{"formula": "As4CdIn4Se", "sg": "R3m", "xc": "PBE", "ρ [g/cm³]": 5.319, "mean nearest-neighbor separation [angstrom]": 2.663, "lattice parameter a [angstrom]": 4.377, "cell parameter along the c axis [angstrom]": 53.66, "average nearest-neighbor distance at the 4-coordinate Se site [angstrom]": 2.709}
{"formula": "BiCa4OSb", "sg": "I4mm", "xc": "PBE", "ρ [g/cm³]": 4.532, "mean nearest-neighbor separation [angstrom]": 2.730, "lattice parameter a [angstrom]": 4.723, "cell parameter along the c axis [angstrom]": 16.66, "average nearest-neighbor distance at the 9-coordinate Sb site [angstrom]": 3.297}